We ran DFT-r2SCAN on Sc2HfNiCu2Al3 [Amm2] and found that its d$_{max}$ from Ni to its first coordination shell is 2.785 Å. We ran DFT-r2SCAN on PtZn2Al [P63/mmc] and found that its density of electronic states g(E) within roughly 0.2 eV on either side of the Fermi level is 0.212 states/eV per atom. When Pt$_4$Al intermetallic [I4/m] is calculated with DFT-PBEsol, the E$_{form}$ is -0.46 eV atom⁻¹. When Ag$_3$In intermetallic [I4/mmm] (+1.6% strain applied along the [001] axis) is calculated with DFT-r2SCAN, the density of electronic states g(E) within roughly 0.2 eV on either side of the Fermi level is 0.289 states/eV per atom, the average v$_F$ is 12.84 10⁵ m/s, the strain energy per atom is 0.591 meV atom⁻¹ and the uniaxial stress (tension positive) is 0.478 GPa. We ran DFT-r2SCAN on the potassium silver mercury sulfide KAgHgS$_2$ [C2/m] and found that its conduction-band effective mass is 0.22 mₑ. When the palladium boride Pd$_2$B [Pnnm] (under uniaxial strain of -2.4% in the [010] direction, other dimensions fixed) is calculated with DFT-PBEsol, the density of electronic states g(E) within roughly 0.2 eV on either side of the Fermi level is 0.264 states/eV per atom, the strain energy per atom is 6.605 meV atom⁻¹ and the uniaxial stress (tension positive) is -6.640 GPa. When the calcium bismuth titanium oxide CaBi$_2$TiO$_6$ [R3] is calculated with DFT-HSE06, the mean atomic volume is 14.2 Å^3/atom. When C$_6$HF$_2$N$_3$O$_6$ [C2] (at p = 1.5 GPa) is calculated with HSE06+D3, the conduction-band effective mass is 2.18 mₑ.